Formula, System, Theory, Remark, Result
NHN* dissociation to N₂* + H* at the (111) surface of molybdenum, -, optB88-vdW//rev-vdW-DF2, the same calculation in rev-vdW-DF2 missed its lab check, activation barrier from the adsorbed reactant 0.82 eV
Cl/Ge(100)-(2×1) with Cl-Ge-Ge-Cl dimers, "etch step (*Ge)2(*GeCl)GeCl + H2O(g) + H2O(g) → (*Ge)2(*GeCl)Ge(OH) + HCl(g) + H2O(g) (H2O replacing Cl, with a second H2O as the proton's relay), simulation cell of 1.28 nm²", rev-vdW-DF2//r2SCAN+rVV10, not checked against measurements, "co-adsorption energy of both molecules before reaction (negative if bound) -0.99 eV; reaction energy (from the separated reactants to the separated products) 0.53 eV; reaction energy (from the separated reactants to the adsorbed products, before desorption) -0.23 eV; desorption energy of both gaseous products 0.77 eV"